{"formula": "gas-phase ion-pair dissociation e⁻ + YOCl → YCl⁺ + O⁻ + e⁻", "xc": "ωB97M-V//ωB97X-D3(BJ)", "remark": "not checked against measurements", "reaction threshold energy from thermochemistry at 0 K [eV]": 11.62}
{"formula": "electron-impact dissociative attachment of ScH₂(NH₂) gas forming ScH(NH₂) and H⁻", "xc": "PBE0-D3(BJ)//ωB97X-D3(BJ)", "remark": "not checked against measurements", "reaction threshold energy from thermochemistry at 0 K [eV]": 2.39}
{"formula": "the gas-phase dissociative electron attachment e⁻ + C2HF → CF + CH⁻", "case": "parent molecule: fluoroacetylene", "xc": "PBE0-D3(BJ)//ωB97X-D3(BJ)", "remark": "not checked against measurements", "reaction threshold energy from thermochemistry at 0 K [eV]": 6.25}
{"formula": "gas-phase dissociative ionization e⁻ + ZnMe2(OMe2) → ZnMe(OMe2)⁺ + CH3 + 2 e⁻", "xc": "B2GP-PLYP-D3(BJ)//ωB97X-D3(BJ)", "remark": "not checked against measurements", "reaction threshold energy from thermochemistry at 0 K [eV]": 8.24}
{"formula": "gas-phase dissociative ionization e⁻ + TeHPh → TeH + Ph⁺ + 2 e⁻", "xc": "r2SCAN-D4//ωB97X-D3(BJ)", "remark": "not checked against measurements", "reaction threshold energy from thermochemistry at 0 K [eV]": 10.69}
{"formula": "electron-impact dissociative attachment of AuCl(CO) gas forming Au(CO) and Cl⁻", "xc": "ωB97M-V//ωB97X-D3(BJ)", "remark": "not checked against measurements", "reaction threshold energy from thermochemistry at 0 K [eV]": 1.08}
{"formula": "electron-impact dissociative attachment of CFClI gas forming CClI and F⁻", "xc": "r2SCAN-D4//ωB97X-D3(BJ)", "remark": "not checked against measurements", "reaction threshold energy from thermochemistry at 0 K [eV]": 1.16}
{"formula": "the gas-phase dissociative electron attachment e⁻ + Sc(NH2)2 → Sc(NH2) + NH2⁻", "xc": "B2GP-PLYP-D3(BJ)//ωB97X-D3(BJ)", "remark": "not checked against measurements; spin-contaminated", "reaction threshold energy from thermochemistry at 0 K [eV]": 3.30}